Within DFT-r2SCAN, ordered Ba0.5Sr0.5CO3 (P21/m, No. 11) is found to have a ΔH_f of -2.45 eV/atom. In6GaN2As5 (R3m, No. 160) was studied in PET-OMAD-S (machine-learned potential), where its ΔH_f equals 0.08 eV/atom. SrAgCu2 (R-3m, No. 166) was studied in LDA+SOC (remark: doubtful: it includes the strain energy of another functional's geometry), where its ΔH_f equals -0.03 eV/atom. Within SOGGA, RbNaHgF6 (P312, No. 149) is found to have a ΔH_f of -1.71 eV/atom. Within DFT-PBEsol, Rb2AuI (Cmcm, No. 63) is found to have a ΔH_f of -0.88 eV/atom. InAl3NSb3 (R3m, No. 160) was studied in r2SCAN+rVV10, where its ΔH_f equals -0.11 eV/atom. Within DFT-HSE06, Pb2GeTe2F2 (P-4m2, No. 115) is found to have a ΔH_f of -1.04 eV/atom. Within PET-OMAD-S+D3(BJ) (machine-learned potential), ordered AlPSe0.5S2.5 (Cm, No. 8) is found to have a ΔH_f of -0.56 eV/atom. ordered Hf1.75Ti0.25N (Imm2, No. 44) was studied in r2SCAN+SOC, where its ΔH_f equals -1.35 eV/atom. MgV2S4 (C2/m, No. 12) was studied in DFT-PBEsol, where its ΔH_f equals -1.17 eV/atom. Within optB86b-vdW, InCu5Sn2 (Amm2, No. 38) (remark: doubtful: it includes the strain energy of another functional's geometry) is found to have a ΔH_f of 0.10 eV/atom. Ti2TaSn (Fm-3m, No. 225) was studied in RPA@r2SCAN, where its ΔH_f equals -0.22 eV/atom. HgPb2Cl4 (C2/m, No. 12) was studied in rev-vdW-DF2, where its ΔH_f equals -1.07 eV/atom. Within DFT-r2SCAN, Mg2Cd4ZnTe7 (R3m, No. 160) is found to have a ΔH_f of -0.70 eV/atom. ZrSnPtSe6 (Cm, No. 8) was studied in optB86b-vdW (remark: doubtful: it includes the strain energy of another functional's geometry), where its ΔH_f equals -0.67 eV/atom. NaAsS2 (R-3m, No. 166) was studied in mBEEF, where its ΔH_f equals -0.59 eV/atom. Within DFT (LDA), ordered Ga1.75Al0.25NP (P3m1, No. 156) (remark: doubtful: it includes the strain energy of another functional's geometry) is found to have a ΔH_f of -0.44 eV/atom. Within DFT-r2SCAN, Lu5YO9 (P3m1, No. 156) is found to have a ΔH_f of -3.79 eV/atom. PtPbAsO6 (P312) was studied in DFT-r2SCAN, where its ΔH_f equals -1.04 eV/atom. KAuF6 (R-3, No. 148) was studied in r2SCAN+D3(BJ)-ATM, where its ΔH_f equals -1.71 eV/atom. NaAgCdSiTe4 (I-4, No. 82) was studied in PET-OMat-S (machine-learned potential), where its ΔH_f equals -0.35 eV/atom. Ca3BiBrCl2 (P4/mmm, No. 123) was studied in DFT-r2SCAN, where its ΔH_f equals -2.03 eV/atom. Within r2SCAN+D3(BJ)-ATM, TlInTi2O7 (C2, No. 5) is found to have a ΔH_f of -2.39 eV/atom. V3Al (Pm-3n) was studied in BEEF-vdW (remark: doubtful), where its ΔH_f equals -0.14 eV/atom.